compound; space group; case; theory; remark; result; experimental value
Cs2RhCl2Br4; I4/mmm; -; HSE06 hybrid DFT; -; largest on-site spin moment 0.731 Bohr magnetons; -
NiTa2Br12; P-1; -; DFT (PBEsol); -; largest on-site spin moment 1.302 Bohr magnetons; -
TaMo3O8; R-3; on the lattice of TaRu3O8; r2SCAN meta-GGA; doubtful: the result may have an error that comes from the set-up or the analysis; largest on-site spin moment 1.490 Bohr magnetons; -
SrCaNi4F12; C2/m; +2% biaxial strain in the (001) plane, other dimensions held; r2SCAN meta-GGA; -; "largest on-site spin moment 1.761 Bohr magnetons; strain energy 4.673 meV per atom; avg. in-plane stress (+ = tension) 3.374 GPa"; -
Li14Mn2O9; P-3; -; AM05; -; largest on-site spin moment 4.112 Bohr magnetons; -
ZnMn2TiO6; R3; +1.5% biaxial strain in the (0001) plane; r2SCAN+rVV10; -; "largest on-site spin moment 4.156 Bohr magnetons; strain energy 5.329 meV per atom; avg. in-plane stress (+ = tension) 5.606 GPa"; -
Fe2Mg2OTe3; P-4m2; spins up-up-down-down; sX-LDA; -; largest on-site spin moment 3.777 Bohr magnetons; -
osmium tetrachloride; Cmmm; +2% biaxial strain in the (001) plane; rev-vdW-DF2; -; "largest on-site spin moment 1.279 Bohr magnetons; strain energy 0.919 meV per atom; avg. in-plane stress (+ = tension) 0.592 GPa"; -
ilmenite NiTiO3; R-3; R-3 order with 25% unlike pairs; DFT (PBEsol); -; largest on-site spin moment 1.485 Bohr magnetons; NiTiO3 (R-3): ordered moment 2.3 μB (for Ni, neutron diffraction)
NaFeH3; P6_3/mmc; spins 90° spiral; DFT-LDA; doubtful: the result may have an error that comes from the set-up or the analysis; largest on-site spin moment 0.000 Bohr magnetons; -
FeCuSb2O6; R3; -; r2SCAN meta-GGA; -; "largest on-site spin moment 4.008 Bohr magnetons; median energy of optical transitions 2.188 eV"; -
K2VCl3F; Immm; spins alternating (001) planes; HSE12s; -; largest on-site spin moment 2.698 Bohr magnetons; -
BaSrLa2CoTe2O12; R3; -; r2SCAN meta-GGA; -; largest on-site spin moment 2.633 Bohr magnetons; -
ZrCrSb; Pnma; -; HSE06 hybrid DFT; -; largest on-site spin moment 3.664 Bohr magnetons; -
Na2MnF6; P-31m; spins alternating (11-20) planes; DFT (PBEsol); -; "largest on-site spin moment 2.488 Bohr magnetons; E − EFM (FM-initialized reference) -0.31 meV per Mn atom"; -
RaSrCaFeS6; F-43m; spins ferromagnetic; HSE03; -; largest on-site spin moment 2.979 Bohr magnetons; -
KCdCrBr6; P312; -; DFT (PBEsol); -; "largest on-site spin moment 2.877 Bohr magnetons; MCA energy (positive for easy-axis anisotropy) 0.000 meV per atom; MAE density (easy axis if positive) 0.001 MJ/m³; orbital magnetic moment of the most magnetic element 0.019 Bohr magnetons"; -
MgV2S4; Fd-3m; spins tetrahedral; DFT (PBEsol); -; "largest on-site spin moment 1.642 Bohr magnetons; E − E(FM start) 16.18 meV per V atom; DOS within ~0.4 eV of EF 0.828 states/eV per atom"; -
Sr3NiN2O; P4/mmm; +1.5% biaxial strain in the (001) plane; M06-SX; -; largest on-site spin moment 1.290 Bohr magnetons; -
UPt; Cmcm; +1.2% biaxial strain in the (001) plane; WC; doubtful: a label or description may not fit the structure that was computed; largest on-site spin moment 0.824 Bohr magnetons; -
MgMnSe2; P-4m2; -; LDA (VWN); -; largest on-site spin moment 4.196 Bohr magnetons; -
ErOH; F-43m; -; HSE06 hybrid DFT; -; largest on-site spin moment 2.942 Bohr magnetons; -
Ag2Cr3TaS8; R-3m; spins up-up-down; MVS; -; largest on-site spin moment 3.029 Bohr magnetons; -
LaCo2SiN; Cmcm; on the lattice of LaMn2SiN; DFT (PBEsol); doubtful: two programs disagree under PBEsol; largest on-site spin moment 0.379 Bohr magnetons; -